Computed values

hexagonal lanthana, Sr_La–Y_La complex, charge 0, spin 1/2, about C1 symmetry, nucleus: Sr with 7 O at 2.42 to 2.88 Å, part of the defect, 2.72 Å from the atom with the most spin | HSE06 (remark: a lower, rearranged state exists; the isotropic part lacks core polarization) | principal ⁸⁷Sr hyperfine value (smallest in size) 6.20 MHz | principal ⁸⁷Sr hyperfine value (middle in size) 6.69 MHz | principal ⁸⁷Sr hyperfine value (largest in size) 7.68 MHz
tetragonal SrTiO3 (I4/mcm), Mg on Ti's site next to a vacancy of O, charge +1, spin 1/2, on the O site with 4 Sr and 2 Ti at a mean 2.49 Å, about C1 symmetry, nucleus: Sr with 12 O at 2.63 to 2.93 Å, 2.89 Å from the atom with the most spin | HSE06 (remark: this charge is never the stable one; some of the distortion may be the host's own; the isotropic part lacks core polarization) | principal ⁸⁷Sr hyperfine value (smallest in size) 2.90 MHz | principal ⁸⁷Sr hyperfine value (middle in size) 3.09 MHz | principal ⁸⁷Sr hyperfine value (largest in size) 3.66 MHz